{"formula": "w-aluminium nitride", "case": "pair made of zirconium incorporated on the aluminum sublattice and calcium incorporated on the aluminum sublattice, charge +1, spin 1/2, about C1 symmetry, nucleus: N with 4 Al at 1.85 to 1.90 Å, 2.76 Å from the atom with the most spin", "xc": "HSE06", "principal ¹⁴N hyperfine value (smallest in size) [MHz]": 0.58, "principal ¹⁴N hyperfine value (middle in size) [MHz]": 0.59, "principal ¹⁴N hyperfine value (largest in size) [MHz]": 12.0, "core-polarization part of the isotropic ¹⁴N hyperfine coupling [MHz]": -3.67}
{"formula": "wurtzite GaN", "sg": "P63mc", "case": "Zn on Ga's site next to interstitial F, charge -1, spin 1/2, about Cs symmetry, nucleus: N with 4 Ga at 1.94 to 1.96 Å, 2.76 Å from the atom with the most spin", "xc": "HSE06", "principal ¹⁴N hyperfine value (smallest in size) [MHz]": 9.23, "principal ¹⁴N hyperfine value (middle in size) [MHz]": 9.35, "principal ¹⁴N hyperfine value (largest in size) [MHz]": 21.2, "core-polarization part of the isotropic ¹⁴N hyperfine coupling [MHz]": -3.78}
{"formula": "zinc blende boron nitride", "case": "boron antisite on the nitrogen site, charge 0, spin 1, about Cs symmetry, nucleus: N with 4 B at 1.54 to 1.58 Å, 2.57 Å from the atom with the most spin, mean of 2 alike", "xc": "HSE06", "remark": "the ground state is unsure", "principal ¹⁴N hyperfine value (smallest in size) [MHz]": 2.61, "principal ¹⁴N hyperfine value (middle in size) [MHz]": 3.04, "principal ¹⁴N hyperfine value (largest in size) [MHz]": 7.34, "core-polarization part of the isotropic ¹⁴N hyperfine coupling [MHz]": -1.37}